| formula | space group | case | method | result |
|---|---|---|---|---|
| TiS | P6_3/mmc | +1.5% uniaxial strain along [11-20] | PBEsol | lowest zone-centre optic mode frequency (negative when imaginary) 251.5 1/cm |
| Sr2CsAsCl2 | P-6m2 | +0.75% shear strain between [0001] and [1-100] | WC | theoretical E_gap 0.48 eV |